Simulation summary

With HSE03, we obtain for trigonal ScGaAlN₃(112̄0) (P3m1, No. 156) (8.1 Å thick) a theoretical band gap of 2.68 eV.
With GFN1-xTB (tight binding), we obtain for monoclinic Ga₂AlP₃ (Cc, No. 9) a mean atomic volume of 22.1 Å³/atom.
When AlAs (F-43m) is measured, the electron affinity is 3.5 eV (300 K). With PBE0@PBE, we obtain for the (11-20) surface of wurtzite AlAs (P63mc) (10.0 Å film) an E_vac − E_CBM of 3.37 eV.
With DFT-PBE, we obtain for cubic Li₂AgSn(110) (Fm3̄m, No. 225) (9.2 Å thick) an average distance from each atom to its closest neighbor of 2.866 Å, a geometric slab thickness excluding atomic radii of 7.852 Å and a separation of the closest pair of atoms of 2.861 Å.
With DFT-PBEsol, we obtain for a nanosheet of HfSn₂Te₄SSe an electronic density of states near the Fermi level (within about 0.4 eV) of 0.303 states/eV per atom and an enthalpy of mixing from the two-dimensional end members HfSn₂S₅Se and HfSn₂Te₅Se of the same structure type of -25.51 meV atom⁻¹.
With DFT-PBE, we obtain for orthorhombic KLiAu₂S₂(010) (Amm2, No. 38) (11.7 Å thick) (remark: doubtful: the cells may differ in a second way, such as a distortion that only some of them made, so their differences needn't come from the stated change) a surface formation energy of -0.01 J m-2.
Calculations on the (110) surface of rock-salt SnSe (Fm-3m) (4.2 Å film) with DFT-PBE (remark: doubtful: it includes the strain energy of another functional's geometry) yield a surface formation energy of 0.11 J m-2.
With PET-OMat-S (machine-learned potential), we obtain for a neutral vacancy on the Si sublattice (VSi) (next to 1 Si and 3 Sn) in trigonal Si₃Ge₂Sn (P3m1, No. 156) (24-atom supercell, elemental reference states) a defect formation enthalpy ΔHf of 1.40 eV.